Calculated properties

compound, symmetry, case, observed, functional, remark, result
Al4In2PAs5, No. 6, -, -, PET-MAD-S 1.6 (machine-learned potential), -, heat of formation -0.5 eV per atom
TaMoS2Se2, No. 6, "freestanding sheet, 1 monolayer", -, PBE+D3(BJ), -, cleavage energy 0.6 J/m²
(001) PdAg2 surface, No. 71, 13.0-Å-thick slab, -, AM05, -, D(E_F) 0.356 states/eV per atom
PbSn2C3, P3m1, "In substituting for Sn (site 2 of 2), 1 in 8", -, r²SCAN, doubtful: it includes the strain energy of another functional's geometry, energy of substitution 0.8 eV
CoNi3Al4, Im-3m, -, -, PET-OMat-S (machine-learned potential), -, Debye temperature from elastic wave velocities 493.1 K
Ti4Al2CN, No. 164, "Ga incorporated on the Al sublattice, 1-in-8 replacement", -, LDA, -, density of states within about 0.4 eV of the Fermi energy 0.432 states/eV per atom
Ca2CuO2Br2, No. 139, "freestanding sheet, 3 monolayers", -, PBE+D3(BJ), -, cleavage energy 0.4 J/m²
germanium diselenide (GeSe2), -, "film with its surfaces parallel to the (110) planes, approximately 7 Å thick, with O on the outermost Se sites", -, LDA, -, electron work function 5.0 eV
dinickel germanide (Ni2Ge), No. 194, "(10-10) surface plane, 14.0-Å-thick slab", -, GGA-PBE, -, mean NN distance 2.384 angstrom; height difference between the highest and lowest nuclei in the film 12.84 angstrom; closest atom–atom distance 2.257 angstrom
CuGaGe2O6, No. 146, "neutral Ge vacancy (site 1 of 2), 40-atom supercell, referenced to the pure elements", -, r²SCAN, doubtful: it includes the strain energy of another functional's geometry, E_f 1.9 eV
(100) TaReSi4 surface, No. 12, 4.0-Å-thick slab, -, GGA-PBE, -, density of states within about 0.2 eV of the Fermi energy 0.980 states/eV per atom
(11-20) MgZnO2 surface, No. 160, 4.8-Å-thick slab, -, GGA-PBEsol, -, surface energy σ 1.3 J/m²
Nb2O5, -, "neutral O vacancy (site 1 of 5) in a sheet, 28-atom cell", -, r²SCAN, -, electron affinity (EA) 6.4 eV
Cd2InGa3O8, No. 166, -, -, SevenNet-l3i5 (machine-learned potential), -, c44 43.80 GPa; maximum phonon frequency at Γ (simulation cell) 631.0 cm⁻¹; ν_VRH 0.349; longitudinal wave velocity of the polycrystalline aggregate 5.812 km/s; S-wave velocity of the polycrystalline material 2.799 km/s; Debye temperature from elastic wave velocities 403.2 K
Pt5S4Se6, P1, "neutral Pt vacancy (site 2 of 5), 30-atom cell, from the pure elements", -, PBE+D3(BJ), -, E_f 3.1 eV
(001) scheelite strontium tungstate surface, -, 8.9-Å-thick slab, -, GGA-PBEsol, -, electron affinity (EA) 2.8 eV
Zn2SeTe, P3m1, "(11-20) surface, 6.3 Å film", -, SevenNet-0 (machine-learned potential), -, surface energy σ 0.2 J/m²
ZrWC, No. 156, "Hf incorporated on the Zr sublattice, 1-in-9 replacement", -, GGA-PBE, -, energy of substitution -0.2 eV
cesium calcium hydride (CsCaH3), No. 166, with -1% equibiaxial strain parallel to (111) in the ordered crystal's frame, -, PW91, -, calculated widest DOS gap near the Fermi level E_F 2.975 eV; calculated HOMO-LUMO gap 2.975 eV
In4Ga2ScAlN8, No. 5, -, -, GGA-PBE, -, heat of formation -0.4 eV per atom
W2MoS4Se2, No. 8, "freestanding sheet, 2 monolayers", -, PBE+D3(BJ), -, mean NN distance 2.431 angstrom; vertical distance between the top and bottom atoms 9.676 angstrom; average layer-to-layer distance 6.188 angstrom
iron monoboride (FeB), No. 62, "(001) surface plane, 4.0-Å-thick slab", FeB (Pnma): work function = 3.6 eV, MS2, -, electron work function 4.7 eV
SnGe2Si9, No. 8, -, -, GGA-PBEsol, -, bulk modulus 83 GPa
Bi2OS2, -, freestanding sheet, -, GGA-PBEsol, -, VBM depth below vacuum 5.0 eV
PtPd, -, "film with its surfaces parallel to the (101) planes, slab thickness ca. 14 Å, Miller indices {111} in the underlying cubic lattice, Au substitution at the outermost Pt positions", -, GGA-PBEsol, -, density of states within about 0.2 eV of the Fermi energy 1.671 states/eV per atom
SrCaPbTiO6, I-4, -, -, MACE-MPA-0 (machine-learned potential), -, ΔH_mix relative to Sr2PbTiO6 (I4/m) and Ca2PbTiO6 (I4/m) -1.849 meV/atom
InGaBi2, R-3m, "Cd substituting for In, 1 in 7", -, GGA-PBE, -, cell parameter a 4.261 angstrom; average distance from the dopant site to its 6 nearest neighbors 3.129 angstrom; volume change per atom -0.436 %
Si3GeSn2, No. 156, -, -, GGA-PBEsol, -, volume 25 A^3/atom
In2Ga2Te3Se, -, freestanding sheet, -, HSE, -, calculated energy gap 2.4 eV
SnPtSe4, P2/m, "sheet, 2 layers", -, PBE+D3(BJ), -, mean NN distance 2.560 angstrom; vertical distance between the top and bottom atoms 8.434 angstrom; average layer-to-layer distance 5.411 angstrom
(110) Li2MgTl surface, No. 225, 4.7-Å-thick slab, -, PW91, -, calculated energy gap 0.0 eV
Ga6P5As, No. 156, "neutral P vacancy (site 2 of 5), periodic cell with 36 atoms", -, r²SCAN, -, mean outward relaxation of the nearest neighbours around the defect -0.178 angstrom; largest host-atom relaxation distance 0.254 angstrom